At the PBEsol level, tetragonal MnGa₂O₄ [I4̄, #82] (remark: doubtful: the gap is so narrow that the bands may be inverted) shows a directionally averaged hole effective mass (harmonic mean) of 4.202 m_0.
According to HSE06, 2H-MoTe2 [P63/mmc] (+0.5% uniaxial strain along [11-20]) has a calculated band gap of 1.19 eV. As measured, unstrained MoTe2 (2H, P63/mmc) has a band gap of 1.0 eV.
At the PET-OMAD-S (machine-learned potential) level, tetragonal MgSnZn₂Te₄ [I4̄, #82] (lattice parameters set to CdSnZn₂Te₄ values) (remark: without LO-TO splitting) shows a highest Γ-point phonon frequency of 230 cm⁻¹.
At the r2SCAN level, monoclinic Be₂Zn₄S₂TeSe₃ [C2, #5] shows an electron band mass of 0.20 m_0.